Q: What does r2SCAN+rVV10 give for Ba2LaInTe5 (Cmc21)?
A: The energy of the nonpolar reference structure relative to the polar phase is 132 meV/atom.

Q: What does r2SCAN+rVV10 give for cubic Sr4P2Se (#227)?
A: The vibrational free energy at 50 K is 25 meV/atom, the vibrational free energy at 100 K is 20 meV/atom, the vibrational free energy at 200 K is -4 meV/atom, the vibrational free energy at 298 K is -39 meV/atom, the vibrational free energy at 600 K is -189 meV/atom and the vibrational free energy at 1000 K is -449 meV/atom.

Q: What does DFT-r2SCAN give for orthorhombic Ba2Nb2O7 (#36) (calculated at 600 K)?
A: The lattice heat conductivity is 1.7 W/mK, the phonon thermal conductivity of the isotopically pure crystal is 1.7 W/mK, the lattice contribution to the thermal conductivity with 100 nm grains is 1.6 W/mK, the lattice heat diffusivity is 0.65 mm²/s, the CV per unit volume is 2.58 MJ/(m³ K) and the heat-capacity-weighted anharmonic linewidth (% of frequency) is 7.4.

Task: estimate the DFT-r2SCAN result for tetragonal Ta4N5 (#87).
Answer: average linear CTE at 100 K 2.8 ppm/°C, average linear CTE at 200 K 4.4 ppm/°C, average linear CTE at 300 K 5.5 ppm/°C, average linear CTE at 400 K 6.1 ppm/°C, average linear CTE at 500 K 6.5 ppm/°C and average linear CTE at 700 K 6.8 ppm/°C

Task: estimate the DFT-HSE06 result for CuCoP2O7 (P1).
Answer: ion-clamped dielectric constant 3.11, refractive index 1.76, birefringence δ 0.087, below-gap reflectance 0.076 and electronic polarizability volume 11.9 Å³ per formula unit

Task: estimate the DFT-r2SCAN result for rhombohedral YSc(BO3)2 (#148).
Answer: formation energy relative to the convex hull 11 meV/atom, atomisation energy per atom 7.07 eV/atom and mass per unit volume 3.83 g cm⁻³

Q: What does HSE06 + SOC give for valence-band holes in monoclinic Sr2SiS4 (#11)?
A: The absolute Seebeck coefficient S(T = 300 K) at doping level N = 1e+18 cm⁻³ is 590 μV K⁻¹, the absolute Seebeck coefficient S(T = 300 K) at doping level N = 1e+19 cm⁻³ is 393 μV K⁻¹, the absolute Seebeck coefficient S(T = 300 K) at doping level N = 1e+20 cm⁻³ is 205 μV K⁻¹ and the absolute Seebeck coefficient S(T = 300 K) at doping level N = 1e+21 cm⁻³ is 52 μV K⁻¹.

Q: What does PBEsol + SOC give for cubic BiPtSe (#198)?
A: The phonon energy at which the cumulative resistivity at 77 K reaches 50% of its total is 8.0 meV.